Crystal; Space group; System; Functional; Remark; Result
quartz (silicon dioxide); P3221, trigonal; Si-site As complexed with a Si-site vacancy, charge 0, spin 1/2, about C1 symmetry, nucleus: O with 2 Si at 1.67 Å, part of the defect, 2.88 Å from the atom with the most spin; PBEsol on HSE06 geometries; -; "¹⁷O hyperfine coupling (Axx + Ayy + Azz)/3 0.59 MHz; ¹⁷O dipolar hyperfine coupling T (A∥ = a_iso + 2T) -0.33 MHz; electric quadrupole interaction constant eQV_zz/h of O-17 -7.57 MHz; atomic spin population (Voronoi partitioning) -0.001 electrons"
monoclinic hafnia; P21/c, monoclinic; Hf-site In complexed with an O-site vacancy, charge +2, spin 1/2, on the O site with 3 Hf at a mean 2.08 Å, about C1 symmetry, nucleus: O with 2 Hf at 2.19 to 2.27 Å, 1 In at 2.20 Å and 1 O at 2.50 Å, with the most spin; r²SCAN on HSE06 geometries; in a test radical the isotropic part was over 25% off the all-electron value; "¹⁷O hyperfine coupling (Axx + Ayy + Azz)/3 -84.5 MHz; ¹⁷O dipolar hyperfine coupling T (A∥ = a_iso + 2T) -102 MHz"
sapphire (aluminum oxide); -; Al-site vacancy, charge +3, spin 2, about C1 symmetry, nucleus: O with 4 Al at 1.89 to 2.05 Å, 4.46 Å from the atom with the most spin; PBEsol on HSE06 geometries; "a lower, rearranged state exists; the state is in doubt; the ground state is unsure"; "¹⁷O hyperfine coupling (Axx + Ayy + Azz)/3 -5.98 MHz; ¹⁷O dipolar hyperfine coupling T (A∥ = a_iso + 2T) -10.2 MHz; electric quadrupole interaction constant eQV_zz/h of O-17 -2.27 MHz; atomic spin population (Voronoi partitioning) 0.253 electrons"